DFT-r2SCAN predicts that ordered Sr0.5Ca1.5Si [Pmc2_1] (at 600 K) has a cubic force at classical thermal amplitudes (% of harmonic) of 24, a 100 × τ_4ph⁻¹/τ_total⁻¹ for heat-carrying modes of 16 and an off-diagonal contribution to lattice thermal conductivity in percent of 30.
DFT-r2SCAN gives CuCo4InSe8 [F-43m] (at 300 K) a cubic force at classical thermal amplitudes (% of harmonic) of 15, a 100 × τ_4ph⁻¹/τ_total⁻¹ for heat-carrying modes of 5 and an off-diagonal contribution to lattice thermal conductivity in percent of 3.
DFT-r2SCAN predicts that Gd(SeO3)Cl [Pnma] (at 300 K) has a cubic force at classical thermal amplitudes (% of harmonic) of 16, a 100 × τ_4ph⁻¹/τ_total⁻¹ for heat-carrying modes of 26 and an off-diagonal contribution to lattice thermal conductivity in percent of 14.
DFT-r2SCAN gives YAgTe2O8 [I-4] (at 300 K) a cubic force at classical thermal amplitudes (% of harmonic) of 16, a 100 × τ_4ph⁻¹/τ_total⁻¹ for heat-carrying modes of 5 and an off-diagonal contribution to lattice thermal conductivity in percent of 17.
DFT-r2SCAN gives Eu2SiO3Cl2 [I4/m] (at 300 K) a cubic force at classical thermal amplitudes (% of harmonic) of 15, a 100 × τ_4ph⁻¹/τ_total⁻¹ for heat-carrying modes of 20 and an off-diagonal contribution to lattice thermal conductivity in percent of 32.
r2SCAN+rVV10 gives Nb3SBr7 [P3m1] (at 300 K) a cubic force at classical thermal amplitudes (% of harmonic) of 15, a 100 × τ_4ph⁻¹/τ_total⁻¹ for heat-carrying modes of 4 and an off-diagonal contribution to lattice thermal conductivity in percent of 2.
DFT-r2SCAN predicts that beryllium selenide [P4_2/mnm] (at 300 K) has a cubic force at classical thermal amplitudes (% of harmonic) of 18, a 100 × τ_4ph⁻¹/τ_total⁻¹ for heat-carrying modes of 6 and an off-diagonal contribution to lattice thermal conductivity in percent of 0.00.
r2SCAN+U gives CrF3 [R-3c] (at 300 K) a cubic force at classical thermal amplitudes (% of harmonic) of 17, a 100 × τ_4ph⁻¹/τ_total⁻¹ for heat-carrying modes of 6 and an off-diagonal contribution to lattice thermal conductivity in percent of 3.